{"compound": "RhSi", "space_group": "Pnma", "system": "interstitial Ta", "method": "RPBE on r2SCAN geometries", "remark": "not checked against measurements; it pushes an atom of Rh off its site", "solution energy (against bulk Ta) [eV]": 3.52}
{"compound": "V2N", "space_group": "P-31m", "system": "Ge on V's site, rich limits set by the pure elements or spontaneous vacancies, ignoring other compounds", "method": "RPBE on r2SCAN geometries", "remark": "not checked against measurements", "solution energy (V-rich, Ge from bulk Ge) [eV]": 3.34, "solution energy (N-rich, Ge from bulk Ge) [eV]": 2.07}
{"compound": "Mo2C", "space_group": "Pbcn", "system": "Mn on C's site, rich limits set by the pure elements or spontaneous vacancies, ignoring other compounds", "method": "PBEsol on r2SCAN geometries", "remark": "not checked against measurements", "solution energy (Mo-rich, Mn from bulk Mn) [eV]": 3.84, "solution energy (C-rich, Mn from bulk Mn) [eV]": 4.45}
{"compound": "single interstitial Ca atom in a-La2Si2O7", "system": "defect charge +2, E_F at mid-gap, mean over cells (lowest-energy site in each)", "method": "HSE06 on r2SCAN geometries", "remark": "not checked against measurements; a learned potential made the glass", "solution energy (against a free Ca atom) [eV]": -6.04}
{"compound": "tantalum carbide TaC", "space_group": "Fm-3m", "system": "bound Br–vacancy pair, with the vacancy on the Ta site,, Br in V_Ta (5 Ta, 9 C nearby), displaced host C, solution energy with vacancy formation, μ_Br from Br2(g), μ_Ta = elemental Ta", "method": "RPBE on rescaled r2SCAN geometries", "remark": "not checked against measurements", "solution energy (without zero-point energy) [eV]": 8.98, "solution energy (with zero-point energy from r2SCAN) [eV]": 9.02}
{"compound": "Ti2CN", "space_group": "I41/amd", "system": "Mn dopant on a Ti site, atomically ordered alloy", "method": "RPBE on r2SCAN geometries", "remark": "not checked against measurements", "solution energy (against bulk Mn and bulk Ti) [eV]": 3.08}
{"compound": "niobium nitride NbN", "space_group": "P-6m2", "system": "Sn dopant on a Nb site", "method": "PBEsol on r2SCAN geometries", "remark": "not checked against measurements", "solution energy (against bulk Sn and bulk Nb) [eV]": 5.00}
{"compound": "zirconium silicide ZrSi2", "space_group": "Cmcm", "system": "Re dopant on a Zr site, chemical potentials bounded by the elemental phases or spontaneous vacancy formation, competing compounds not considered", "method": "r²SCAN", "remark": "not checked against measurements", "solution energy (Zr-rich, Re from bulk Re) [eV]": 3.03, "solution energy (Si-rich, Re from bulk Re) [eV]": 1.45}
{"compound": "tungsten nitride WN", "space_group": "Pm-3m", "system": "interstitial Br atom, most stable site, Br takes a site of N and pushes that atom out, Br next to 3 W and 7 N, host N/W displaced off the lattice sites, Br taken from Br2 gas", "method": "RPBE on rescaled r2SCAN geometries", "remark": "not checked against measurements; the lowest interstitial has a host atom off its site, which may take a high barrier to reach; in the undisturbed crystal it would dissolve less, bind to vacancies much more strongly and perhaps move faster; the small cell strains the interstitial, raising its energy", "solution energy (without zero-point energy) [eV]": 5.57, "solution energy (with zero-point energy from r2SCAN) [eV]": 5.60}
{"compound": "titanium carbide TiC", "space_group": "Fm-3m", "system": "Sb dopant on a Ti site, chemical potentials bounded by the elemental phases or spontaneous vacancy formation, competing compounds not considered", "method": "RPBE on r2SCAN geometries", "remark": "not checked against measurements", "solution energy (Ti-rich, Sb from bulk Sb) [eV]": 5.58, "solution energy (C-rich, Sb from bulk Sb) [eV]": 5.08}
{"compound": "titanium silicide TiSi2", "space_group": "Cmcm", "system": "Cr dopant on a Ti site", "method": "PBEsol on r2SCAN geometries", "remark": "not checked against measurements", "solution energy (against bulk Cr and bulk Ti) [eV]": 2.03}
{"compound": "a-SiOₓ (x = 1.75, Si40O70 model)", "system": "one triplet O2 molecule, min.-energy site, 1 cell, d(center–nearest atom) = 3.19 Å in pristine glass, min. contact d(O···O) = 3.10 Å", "method": "PBE0-D3(BJ) on r2SCAN+rVV10 geometries", "remark": "not checked against measurements; the glass is a bond-switching model; the search can miss sites where the gas takes an electron or reacts", "solution energy (from the free gas, negative if bound) [eV]": -0.25}
{"compound": "Ta4N5", "space_group": "I4/m", "system": "interstitial W", "method": "PBEsol on r2SCAN geometries", "remark": "not checked against measurements", "solution energy (against bulk W) [eV]": 2.33}
{"compound": "RuTi", "space_group": "Pm-3m", "system": "K on Ru's site", "method": "PBEsol on r2SCAN geometries", "remark": "not checked against measurements", "solution energy (against bulk K and bulk Ru) [eV]": 7.34}
{"compound": "amorphous Sc2O3", "system": "one Kr atom, at one cell's lowest site, centred 1.01 Å from the nearest atom of the undisturbed glass, closest contact Kr to Sc 2.71 Å", "method": "PBE0-D3(BJ) on r2SCAN+rVV10 geometries", "remark": "not checked against measurements; a learned potential made the glass; bonds of the glass change", "solution energy (from the free gas, negative if bound) [eV]": 2.96}
{"compound": "added Ni atom in borophosphosilicate glass, 3 B + 2 P per 14 Si", "system": "defect charge -1, E_F at mid-gap, mean over cells (lowest-energy site in each)", "method": "HSE06 on r2SCAN geometries", "remark": "not checked against measurements; the glass is a bond-switching model", "solution energy (against a free Ni atom) [eV]": -0.04}
{"compound": "single interstitial Rh atom in a-HfAl2O5", "system": "defect charge +1, E_F at mid-gap, mean over cells (lowest-energy site in each)", "method": "r2SCAN+rVV10 on r2SCAN geometries", "remark": "not checked against measurements; a learned potential made the glass; the glass settled further in some cells", "solution energy (against bulk Rh) [eV]": 2.07, "solution energy (against a free Rh atom) [eV]": -3.72}
{"compound": "an extra Be atom in organosilicate glass (SiCOH) with CH2 as a quarter of its bridges", "system": "charge +2, Fermi level at mid-gap, mean over cells' lowest sites", "method": "r2SCAN+rVV10 on r2SCAN geometries", "remark": "not checked against measurements; the glass is a bond-switching model", "solution energy (against bulk Be) [eV]": 2.02, "solution energy (against a free Be atom) [eV]": -1.87}
{"compound": "nickel silicide Ni2Si", "space_group": "Pnma", "system": "Li dopant on a Ni site, most stable of the symmetry-inequivalent sites", "method": "PBEsol on r2SCAN geometries", "remark": "not checked against measurements", "solution energy (against bulk Li and bulk Ni) [eV]": 0.45}
{"compound": "titanium nitride TiN", "space_group": "Fm-3m", "system": "Ga dopant on a Ti site", "method": "r²SCAN", "remark": "not checked against measurements", "solution energy (against bulk Ga and bulk Ti) [eV]": 4.36}
{"compound": "AuAl2", "space_group": "Fm-3m", "system": "Be on Al's site", "method": "PBEsol on r2SCAN geometries", "remark": "not checked against measurements", "solution energy (against bulk Be and bulk Al) [eV]": 0.93}
{"compound": "intermetallic ScAl", "space_group": "Pm-3m", "system": "Sn dopant on an Al site", "method": "r²SCAN", "remark": "not checked against measurements", "solution energy (against bulk Sn and bulk Al) [eV]": 0.07}
{"compound": "tantalum silicide TaSi2", "space_group": "P6222", "system": "In dopant on a Ta site, chemical potentials bounded by the elemental phases or spontaneous vacancy formation, competing compounds not considered", "method": "r²SCAN", "remark": "not checked against measurements", "solution energy (Ta-rich, In from bulk In) [eV]": 5.10, "solution energy (Si-rich, In from bulk In) [eV]": 3.72}
{"compound": "tantalum boride TaB2", "space_group": "P6/mmm", "system": "bound Cl–vacancy pair, with the vacancy on the Ta site,, Cl adjacent to 10 B and 2 Ta, including the cost of creating the vacancy, HCl as Cl source with H2 as by-product, elemental reservoir for the removed Ta", "method": "r2SCAN+rVV10 on rescaled r2SCAN geometries", "remark": "not checked against measurements; the real crystal is probably full of vacancies, unlike this ideal one", "solution energy (without zero-point energy) [eV]": 7.73, "solution energy (with zero-point energy from r2SCAN) [eV]": 7.73}